* Al(acac)I2 adsorbed on Ni₂Al₃(101̄1) with Al termination, acac: acetylacetonate: detailed balance with unit sticking on r²SCAN+rVV10//rev-vdW-DF2 (remark: the same calculation in rev-vdW-DF2 missed its lab check on binding energies; some starts fell apart, so it may be short-lived) desorption rate constant at 200 °C, log10(k/s⁻¹) -12.8, desorption rate constant at 300 °C, log10(k/s⁻¹) -7.1, desorption rate constant at 400 °C, log10(k/s⁻¹) -3.1
* Al(N(CH3)2)I2 adsorbed on Al-terminated D023-ZrAl3(110): detailed balance with unit sticking on rev-vdW-DF2 (remark: this method missed its lab check on binding energies; some starts fell apart, so it may be short-lived) desorption rate constant at 200 °C, log10(k/s⁻¹) -10.8, desorption rate constant at 300 °C, log10(k/s⁻¹) -5.7, desorption rate constant at 400 °C, log10(k/s⁻¹) -2.2
* Ru(EtCp)2 adsorbed on Al/Ru-terminated RuAl(110): detailed balance with unit sticking on optB88-vdW//rev-vdW-DF2 (remark: the same calculation in rev-vdW-DF2 missed its lab check on binding energies) desorption rate constant at 200 °C, log10(k/s⁻¹) 3.5, desorption rate constant at 300 °C, log10(k/s⁻¹) 6.0, desorption rate constant at 400 °C, log10(k/s⁻¹) 7.8
* CH3F adsorbed on Al/Cu-terminated η2-CuAl(001) (axes b < c < a): detailed balance with unit sticking on r²SCAN+rVV10//rev-vdW-DF2 (remark: the same calculation in rev-vdW-DF2 missed its lab check on binding energies) desorption rate constant at 200 °C, log10(k/s⁻¹) 10.6, desorption rate constant at 300 °C, log10(k/s⁻¹) 11.3, desorption rate constant at 400 °C, log10(k/s⁻¹) 11.7
* AlCl₃ on the (100) surface of rhodium: detailed balance with unit sticking on r²SCAN+rVV10//rev-vdW-DF2 (remark: the same calculation in rev-vdW-DF2 missed its lab check on binding energies) desorption rate constant at 200 °C, log10(k/s⁻¹) -12.9, desorption rate constant at 300 °C, log10(k/s⁻¹) -7.9, desorption rate constant at 400 °C, log10(k/s⁻¹) -4.3
* PF₃* on Si-terminated Mo₅Si₃(110): detailed balance with unit sticking on r²SCAN+rVV10//rev-vdW-DF2 (remark: the same calculation in rev-vdW-DF2 missed its lab check on binding energies) desorption rate constant at 200 °C, log10(k/s⁻¹) 1.5, desorption rate constant at 300 °C, log10(k/s⁻¹) 4.1, desorption rate constant at 400 °C, log10(k/s⁻¹) 5.9
* Al(N(CH₃)₂)Cl₂ adsorbate on NiAl(100) with Al termination: detailed balance with unit sticking on r²SCAN+rVV10//rev-vdW-DF2 (remark: the same calculation in rev-vdW-DF2 missed its lab check on binding energies) desorption rate constant at 200 °C, log10(k/s⁻¹) -15.9, desorption rate constant at 300 °C, log10(k/s⁻¹) -10.0, desorption rate constant at 400 °C, log10(k/s⁻¹) -5.9
* adsorbed SiH₃F on Ni–Si-terminated NiSi(010) (lattice constants ordered b < a < c): detailed balance with unit sticking on rev-vdW-DF2 (remark: this method missed its lab check on binding energies) desorption rate constant at 200 °C, log10(k/s⁻¹) 7.4, desorption rate constant at 300 °C, log10(k/s⁻¹) 9.0, desorption rate constant at 400 °C, log10(k/s⁻¹) 10.0